Simulation summary

## Ti2W5 (R-3m)
DFT (PBEsol) results
elastic constant C33: 410.6 GPa
elastic constant C44: 98.74 GPa
Poisson's ratio (Hill average): 0.333
longitudinal speed of sound in a polycrystal: 4.963 km/s
transverse speed of sound in a polycrystal: 2.483 km/s
elastic Debye temperature: 332.2 K

## Li2SrCaSb2 (P-3m1)
DFT (PBEsol) results
elastic constant C33: 54.94 GPa
elastic constant C44: 31.83 GPa
Poisson's ratio (Hill average): 0.180
longitudinal speed of sound in a polycrystal: 4.327 km/s
transverse speed of sound in a polycrystal: 2.704 km/s
elastic Debye temperature: 301.7 K